{"compound": "HfO2: monoclinic HfO2 with 1 O and 4 H added, in charge state +2, structure 15ddb4", "method": "PBEsol", "energy difference ΔE with respect to the starting configuration [eV]": -0.08}
{"compound": "Si: the Si(001) surface with 1 Br, 1 Cl and 2 H added, structure 6870ba", "method": "PBEsol", "energy difference ΔE with respect to the starting configuration [eV]": -1.28}
{"compound": "SiO2: α-quartz with 1 B, 1 Na and 1 H added, and 1 O removed, in charge state +2, structure 3ea1fd", "method": "r²SCAN", "energy difference ΔE with respect to the starting configuration [eV]": -0.30}
{"compound": "WSe₂ monolayer with 1 Se removed and 2 O and 1 H added (configuration 658460)", "method": "PBEsol", "energy difference ΔE with respect to the starting configuration [eV]": -1.90}
{"compound": "SiC: 4H-SiC with 3 Si added and 2 C removed, structure d331fe", "method": "PBEsol", "energy difference ΔE with respect to the starting configuration [eV]": 0.40}
{"compound": "MoS2: monolayer MoS2 with 1 Mo and 2 S removed, structure 1920d6", "method": "PBEsol", "energy difference ΔE with respect to the starting configuration [eV]": -0.09}